Calculated properties

| Formula | Symmetry | Theory | Bulk modulus [GPa] |
|---|---|---|---|
| TaHfMoP3 | R3 | PET-OMAD-S (machine-learned potential) | 185 |
| KCd2InTeSe3 | Cm | GGA-PBEsol | 20 |
| KLi2LaP2 | P-3m1 | LDA | 39 |
| ZrNb5 | Cmmm | GGA-PBEsol | 160 |
| ZrVC2 | P63/mmc | GGA-PBEsol | 259 |
| La2CuZn | R3m | r2SCAN+D3(BJ) | 29 |
| LaScZn4 | P6/mmm | HSE | 68 |
| SrIn2P2 | R-3m | GGA-PBEsol | 56 |
| Ba2AgCuSb2 | P-6m2 | MACE-MPA-0 (machine-learned potential) | 41 |
| Mo2RhCu | Pmmm | PET-OMAD-S (machine-learned potential) | 238 |
| YNiSiN | P4/nmm | PET-OMAD-S (machine-learned potential) | 156 |
| CsRbZn2Sb2 | P-3m1 | PET-OMat-S (machine-learned potential) | 23 |
| TaMoRh6 | P-6m2 | SevenNet-0 (machine-learned potential) | 247 |
| Ir2ZnAl | P4/mmm | rev-vdW-DF2 | 223 |
| Sn3GeSi | R3m | MACE-MPA-0 (machine-learned potential) | 46 |
| LiCd2InTe4 | I-42m | PET-MAD-S 1.6+D3(BJ) (machine-learned potential) | 33 |
| K2BaW2O8 | R-3m | GGA-PBEsol | 38 |
| Hf2WN | Immm | SevenNet-l3i5 (machine-learned potential) | 171 |
| BaCa8As6 | R-3 | GGA-PBEsol | 38 |
| Zn3TeS2 | I212121 | GGA-PBEsol | 73 |
| Al7N2P4As | R3m | GGA-PBEsol | 96 |
| Ca4GeS5 | I4 | PET-OMAD-S (machine-learned potential) | 57 |
| Ca2Ni4B4ON | Cmmm | GGA-PBEsol | 183 |
| Rb2K2BeAs2 | R-3m | PET-MAD-S 1.6 (machine-learned potential) | 17 |
| La2Zn3InAl4 | Amm2 | GGA-PBEsol | 77 |
| RbKAuAs | Ama2 | GGA-PBEsol | 21 |
| In2Ga3AlN6 | P3m1 | GFN1-xTB (tight binding) | 90 |
| Mg2SiGeSb4 | I-4 | SevenNet-l3i5 (machine-learned potential) | 40 |
| Cs2ScInI4Br2 | P-1 | SevenNet-l3i5 (machine-learned potential) | 10 |
| TaNb3V6Al2 | R3m | PET-OMat-S (machine-learned potential) | 169 |
| CsHF | C2/m | PET-MAD-S 1.6 (machine-learned potential) | 14 |
| W4C3 | R3m | PET-OMat-S (machine-learned potential) | 339 |